Simulation summary

Calculations on B on Si's site in β-Si3N4 (P63/m) (charge 0, spin 1/2, about Cs symmetry) with HSE06 hybrid DFT yield a combined contribution of all boron atoms to the net spin magnetisation of -0.01 electrons, a combined contribution of all nitrogen atoms to the net spin magnetisation of 1.01 electrons and a combined contribution of all silicon atoms to the net spin magnetisation of 0.00 electrons.

Calculations on a B–P defect pair (B$_{\mathrm{Si}}$–P$_{\mathrm{Si}}$) in alpha-quartz SiO$_{2}$ (charge -1, spin 1/2, about C1 symmetry) with HSE06 hybrid DFT (remark: this charge is never the stable one) yield a combined contribution of all boron atoms to the net spin magnetisation of 0.00 electrons, a combined contribution of all oxygen atoms to the net spin magnetisation of 0.47 electrons, a combined contribution of all phosphorus atoms to the net spin magnetisation of 0.51 electrons and a combined contribution of all silicon atoms to the net spin magnetisation of 0.01 electrons.

With DD-PBE0 on HSE06 geometries, we obtain for interstitial H in h-BN (P63/mmc) (at the measured lattice, charge 0, spin 1/2, about C3v symmetry) (remark: this charge is never the stable one) a combined contribution of all boron atoms to the net spin magnetisation of 0.08 electrons, a combined contribution of all hydrogen atoms to the net spin magnetisation of 0.44 electrons and a combined contribution of all nitrogen atoms to the net spin magnetisation of 0.48 electrons.

Calculations on B on Si's site next to a vacancy of Si in zinc-blende SiGe (F-43m) (an ordered alloy, charge -1, spin 1, about Cs symmetry) with HSE06 hybrid DFT yield a combined contribution of all boron atoms to the net spin magnetisation of 0.01 electrons, a combined contribution of all germanium atoms to the net spin magnetisation of 1.35 electrons and a combined contribution of all silicon atoms to the net spin magnetisation of 0.64 electrons.

Calculations on a B–In defect pair (B$_{\mathrm{Si}}$–In$_{\mathrm{Si}}$) in Si-I (charge -1, spin 1/2, about C3v symmetry) with DD-PBE0 on HSE06 geometries yield a combined contribution of all boron atoms to the net spin magnetisation of 0.26 electrons, a combined contribution of all indium atoms to the net spin magnetisation of 0.10 electrons and a combined contribution of all silicon atoms to the net spin magnetisation of 0.65 electrons.

With DD-PBE0 on HSE06 geometries, we obtain for B on C's site next to N on C's site in 4H-SiC (P63mc) (4H polytype, charge +1, spin 1/2, on the hexagonal site of C and the quasi-cubic site of C, about C1 symmetry) a combined contribution of all boron atoms to the net spin magnetisation of 0.30 electrons, a combined contribution of all carbon atoms to the net spin magnetisation of 0.50 electrons, a combined contribution of all nitrogen atoms to the net spin magnetisation of 0.00 electrons and a combined contribution of all silicon atoms to the net spin magnetisation of 0.20 electrons.

Calculations on B on Ga's site next to interstitial N in wurtzite GaN (P63mc) (charge +1, spin 1, about Cs symmetry) with DD-PBE0 on HSE06 geometries yield a combined contribution of all boron atoms to the net spin magnetisation of 0.06 electrons, a combined contribution of all gallium atoms to the net spin magnetisation of 0.12 electrons and a combined contribution of all nitrogen atoms to the net spin magnetisation of 1.82 electrons.